With GGA-PBEsol, we obtain for Sb substituting for Ti in TiAl2 (space group I41/amd) (1 in 8) a density of states within about 0.4 eV of the Fermi energy of 0.529 states/eV per atom.
With r2SCAN+D3(BJ)-ATM, we obtain for Bi_Ge in Nb₄AlGeC₂ (space group P6̄m2, hexagonal) (25% Bi) a density of states within about 0.4 eV of the Fermi energy of 0.410 states/eV per atom.